Simulation summary

Compound; Symmetry; Method; Shear elastic modulus [GPa]; Modulus of elasticity in tension [GPa]
trigonal CaBe2As2; #164; r²SCAN+rVV10; 55; 134
NiGaGe; R-3m; r²SCAN; 38; 104
tetragonal NiPd11Zn4; #111; r²SCAN; 40; 111
Cs2AuTl2In4; I4/mmm; GGA-PBEsol; 10; 24
orthorhombic SrCaCu4; #44; GGA-PBEsol; 28; 72
Lu2O2Te; I4/mmm; r²SCAN; 45; 115
tetragonal LiCu; #129; r²SCAN+rVV10; 17; 44
tetragonal MoSnSb; #127; r²SCAN; 64; 165
tetragonal Zn2GeS4; #121; r²SCAN; 27; 69
CaBi2O6; P-31m; r²SCAN; 43; 112
tetragonal W3Ge; #123; r²SCAN; 159; 397
VSiO(PO4)2; P4/ncc; r²SCAN+U; 48; 100
cubic KNaTlAlF6; #216; r²SCAN; 27; 70
monoclinic K2W2O7; #14; r²SCAN; 32; 82
rhombohedral Al3RuO6; #146; r²SCAN; 64; 176
cubic TaMnCu6; #225; r²SCAN; 43; 118
CsPt2Al2; R-3m; r²SCAN+rVV10; 6; 18
Zr8Ge8Sb3AsTe4; Cmm2; r²SCAN; 58; 146
monoclinic Tl2Nb4O11; #5; r²SCAN+rVV10; 30; 79
orthorhombic TiTc2Si6; #69; r²SCAN; 170; 397
Tb3AlBr3; Pm-3m; r²SCAN+rVV10; 35; 86
orthorhombic BaYCuTe2Se; #63; r²SCAN+rVV10; 30; 74
monoclinic Cr3Sb5O16; #9; r²SCAN+U; 102; 257
hexagonal LiNbO2; #187; r²SCAN; 90; 228